Computed values

With r2SCAN+rVV10, we obtain for Ca₂CdP₂ (011) (Cmc2₁) (remark: may be polar) a γ_surf of 1.01 J m-2.